Calculated properties

crystal  space group  theory  result
C12H8Cl2N4Pd  P21/c, monoclinic  r²SCAN+rVV10  electron effective mass at 5° from the c axis 2.6 m_0; effective electron mass at 5° to the a* axis 4.9 m_0
C32H22F2N6NiS4  P-1, triclinic  r²SCAN+rVV10  electron effective mass at 11° from the b axis 15 m_0; effective electron mass at 8° to the a* axis 19 m_0; effective mass of electrons at an angle of 11° to the normal of the ab plane 39 m_0
K2AuAs  Cmcm, orthorhombic  r²SCAN+rVV10  effective electron mass in the c direction 0.14 m_0; electron effective mass along a 0.66 m_0; effective electron mass in the b direction 0.87 m_0
C26H30Cu2N4O10  P-1  r²SCAN+rVV10  electron effective mass at 7° from the a axis 41 m_0
Cs8Sb2Te  Immm, orthorhombic  r²SCAN+rVV10  effective electron mass in the c direction 0.33 m_0; effective electron mass in the b direction 0.34 m_0; electron effective mass along a 0.34 m_0
C13H14N2O6S  P-1, triclinic  r²SCAN+rVV10  electron effective mass at 6° from the c axis 3.3 m_0; electron effective mass along a direction 18° from [1−10] 11 m_0; electron effective mass along a direction 12° from [110] 32 m_0
RbZn2(HPO4)(PO4)  P-1, triclinic  r2SCAN  electron effective mass at 9° from the b axis 0.49 m_0; electron effective mass at 9° from the a axis 0.54 m_0; effective mass of electrons at an angle of 7° to the normal of the ab plane 0.57 m_0
BaBiSe3  C2/m  r²SCAN+rVV10  effective electron mass in the b direction 0.066 m_0; effective electron mass at 4° to the a* axis 1.7 m_0; electron effective mass at 4° from the c axis 3.2 m_0
C4H8O2  P-1, triclinic  r²SCAN+rVV10  effective mass of electrons at an angle of 4° to the normal of the ab plane 3.8 m_0; electron effective mass along a direction 15° from [1−10] 19 m_0; electron effective mass along a direction 22° from [110] 41 m_0
C3H6ClN3  P21/c  r²SCAN+rVV10  effective electron mass in the b direction 2.9 m_0; electron effective mass at 8° from the c axis 13 m_0; effective electron mass at 8° to the a* axis 36 m_0
NaLi2InBr6  R3  r²SCAN+rVV10  electron effective mass in the ab plane 0.70 m_0; effective electron mass in the c direction 0.79 m_0
KLiRhF6  P312  r2SCAN  electron effective mass in the ab plane 13 m_0; effective electron mass in the c direction 29 m_0